When rhombohedral Al3Ga4InP8 in R3m, #160 is calculated with r2SCAN, the density is 3.567 g cm⁻³, the mean nearest-neighbor separation is 2.372 angstrom, the lattice parameter a is 3.901 angstrom, the lattice parameter c is 76.56 angstrom and the ⟨dNN⟩ (P site, 4-fold coordination) is 2.391 angstrom.
We ran PBEsol on MnNi5 in Cmmm (on the lattice of TaNi5) and found that its lowest optical phonon frequency at Γ (imaginary shown as negative) is 173.8 cm^-1.
We ran MACE-MPA-0 (machine-learned potential) on K3RbCu2Sb2 in Pm and found that its enthalpy of formation is -0.31 eV/atom.
We ran HISS on trigonal Mo5Ta4 in P-3m1, #164 and found that its DOS within ~0.2 eV of EF is 0.528 states/eV per atom.
We ran r2SCAN on rhombohedral GaPd2Sr in R-3m, #166 and found that its DOS within ~0.2 eV of EF is 0.434 states/eV per atom, its average band velocity magnitude at EF is 6.669 10⁵ m/s, its Drude plasma energy ħω_p averaged over directions is 5.906 eV, its intraband plasma frequency ωp (E ∥ ab) is 6.946 eV, its free-carrier plasma energy in the c direction is 2.852 eV and its direction-averaged ρλ is 12.07 10⁻¹⁶ Ω m².
We ran PET-OMAD-S (machine-learned potential) on monoclinic ZrLuGe4 in Pm, #6 and found that its cell volume per atom is 18.5 Å³ per atom.
We ran SevenNet-l3i5 (machine-learned potential) on monoclinic WScMg2O6 in C2/m, #12 and found that its K0 is 162 GPa.
We ran r²SCAN+SOC on orthorhombic TaZrCo4Si4 in Cmmm, #65 (+0.8% isotropic strain within the (001) plane) and found that its cell volume per atom is 13.0 Å³ per atom.
We ran MACE-MPA-0 (machine-learned potential) on monoclinic In2SbGaAlAs5 in Cm, #8 and found that its cell volume per atom is 28.0 Å³ per atom.
We ran PET-OMat-S (machine-learned potential) on tetragonal GaZn2PtBa in I4mm, #107 and found that its lowest optical phonon frequency at Γ (imaginary shown as negative) is 58.68 cm^-1.
When trigonal In2TiZr3C2 in P3m1, #156 is calculated with PBEsol (remark: without LO-TO splitting), the top zone-centre optical mode is 602 cm^-1.
We ran HSE06 on 15R-silicon carbide (+1.6% [11-20] uniaxial strain, lateral dimensions fixed) (remark: without LO-TO splitting) and found that its top zone-centre optical mode is 949 cm^-1. Measurements on unstrained SiC (15R, R3m) find a highest zone-centre phonon of 965 cm⁻¹ (Raman).
When delafossite CuAlO2 in R-3m (+0.5% biaxial strain in the (10-10) plane) is calculated with r²SCAN-L, the theoretical lowest direct bandgap is 2.711 eV.
When tetragonal Sc2N in I41/amd, #141 is calculated with r²SCAN+rVV10 (remark: doubtful: it includes the strain energy of another functional's geometry), the enthalpy of formation is -1.47 eV/atom.
We ran r2SCAN on orthorhombic VCa3O4 in Cmmm, #65 (remark: not the ground state) and found that its ω_max(Γ) of the simulation cell is 514.6 cm^-1 and its largest local spin magnetic moment μ_spin is 2.430 μB.
We ran r2SCAN on rhombohedral Cd5STe4 in R3m, #160 and found that its cell volume per atom is 33.2 Å³ per atom.
We ran PBEsol on rhombohedral AlScIn2As4 in R3m, #160 and found that its lowest optical phonon frequency at Γ (imaginary shown as negative) is 26.94 cm^-1.
We ran HSE06 on trigonal Y3Cu3SeS5 in P31m, #157 and found that its theoretical band gap is 1.63 eV.
When Ti2S in P63/mmc is calculated with GFN1-xTB (tight binding), the DOS within ~0.2 eV of EF is 2.942 states/eV per atom.
We ran mBJ on LiCaCoH6 in F-43m and found that its CBM effective mass is 0.89 m0.
When hexagonal AuSrAs in P-6m2, #187 (in the unit cell of SrAuP) is calculated with MS-PBEl, the DOS within ~0.2 eV of EF is 0.288 states/eV per atom and the average band velocity magnitude at EF is 4.260 10⁵ m/s.
When Cs3OI in Pm-3m is calculated with LDA (remark: doubtful: the gap is so narrow that the bands may be inverted), the orientationally averaged effective hole mass (harmonic average) is 0.873 m0.
We ran HSE06 on orthorhombic titanium dioxide in Pmn21, #31 (in the unit cell of HfO2) and found that its theoretical lowest direct bandgap is 3.591 eV. When unstrained TiO2 (anatase, I41/amd) is measured, the smallest direct gap is 3.5 eV.
When orthorhombic Al5P3Se3 in Pmm2, #25 is calculated with HSEsol, the orientationally averaged effective hole mass (harmonic average) is 0.733 m0, the Hill-averaged shear modulus GH is 33.60 GPa, the aggregate Young's modulus Y (VRH) is 85.20 GPa, the ω_max(Γ) of the simulation cell is 468.5 cm^-1, the Hill-averaged Poisson ratio is 0.268 and the longitudinal sound velocity vl (polycrystalline) is 5.772 km/s.